Computed values

Formula, Space group, Case, Functional, Remark, Result
monoclinic WP₂, -, "neutral interstitial W (Wᵢ), 36 atoms per supercell", HSE06, -, DOS within ~0.4 eV of EF 0.273 states/eV per atom
Sn₄In₂PdSr₂, "I4/mmm, no. 139", -, LDA, -, DOS within ~0.4 eV of EF 0.493 states/eV per atom
Au₄MgSr₂Ge₃, "P-4m2, no. 115", -, HISS, -, DOS within ~0.4 eV of EF 0.311 states/eV per atom
Ni₂Pt₃Fe₇, "P2/m, no. 10", -, HSE06, "doubtful: the cells may be in different spin or electronic states, so their differences needn't come from the stated change", DOS within ~0.4 eV of EF 0.357 states/eV per atom; electron spin polarization in an energy window around EF -56.56 %; highest spin magnetic moment among all atomic sites 3.291 Bohr magnetons
Hf₂SrN₃, "C2/m, no. 12", "P at the N position (PN) (4-fold site), 1 of 15 replaced", r²SCAN, -, DOS within ~0.4 eV of EF 0.261 states/eV per atom
Zn₅Au, "P-62m, no. 189", -, rMS-RPBEl, -, DOS within ~0.4 eV of EF 0.173 states/eV per atom
GaRh₂CaSi, "P4/nmm, no. 129", "Zn at the Ga position (ZnGa), 1 of 6 replaced", HISS, -, DOS within ~0.4 eV of EF 0.249 states/eV per atom
AuCo₄Zr, "F-43m, no. 216", "Al at the Co position (AlCo), 1 of 16 replaced", PBEsol, -, DOS within ~0.4 eV of EF 1.199 states/eV per atom; electron spin polarization in an energy window around EF -57.92 %; highest spin magnetic moment among all atomic sites 1.282 Bohr magnetons
Ta₃MgB₈, "P6/mmm, no. 191", "Ca at the Mg position (CaMg), 1 of 4 replaced", r²SCAN+SOC, -, DOS within ~0.4 eV of EF 0.225 states/eV per atom
CoNiCuAl, F-43m, "Ge substituting for Al, 1 in 8", TM, -, DOS within ~0.4 eV of EF 0.814 states/eV per atom
Cr₃HfC₂N₂, "P-1, no. 2", -, HSEsol, -, DOS within ~0.4 eV of EF 0.210 states/eV per atom
AlNiYb, "P31m, no. 157", -, HSE06, -, DOS within ~0.4 eV of EF 0.531 states/eV per atom